## AlB2-type CrB2, shear strain of +2.25% between the [1-100] and [11-20] directions
HSE results
lowest zone-centre optic mode frequency (negative when imaginary): 424.8 1/cm

## orthorhombic ordered SrScIn0.5Ga0.5 [Imma, no. 74]
GGA-PBEsol results
formation energy per atom: -0.4 eV per atom

## orthorhombic Mg3TeS2 [Cmc21, no. 36]
r²SCAN results
V/N: 26 A^3/atom

## cubic Au3BaSi [Pm-3m, no. 221]
r²SCAN results
D_calc: 10.31 g/cm³
avg. NN distance rNN: 2.684 Å
unit cell dimension a: 4.957 Å
minimum pair distance r_min around Au sites: 2.478 Å

## tetragonal GaCs2Cl5 [I4mm, no. 107]
DD-r2SCANH results
calculated band gap: 7.2 eV

## V2Fe [C2/c], on the lattice of Mn2Fe
PBEsol+DMFT results
maximum PM-phase persistent d-shell moment: 0.178 μ_B
largest unscreened (instantaneous) d-shell local moment: 1.827 μ_B
ratio of the quasiparticle effective mass to the band mass: 1.262

## tetragonal ordered In0.25Al0.75Sb [I-42m, no. 121]
DD-r2SCANH results
calculated smallest direct gap: 1.846 eV

## rhombohedral ordered Zn0.6Hg0.4Te [R3m, no. 160], lattice fixed to that of Cd3Hg2Te5
GGA-PBEsol results
calculated band gap: 0.0 eV